Computed values

DFT-HSE06 gives a sheet of ordered GeSe0.5Te0.5 (-1.5% uniaxial strain along a shortest lattice vector) (remark: doubtful) an electron affinity of 3.3 eV.
DFT-HSE06 predicts that V2GaC in P63/mmc has a density of states within about 0.2 eV of the Fermi level of 0.421 states/eV per atom.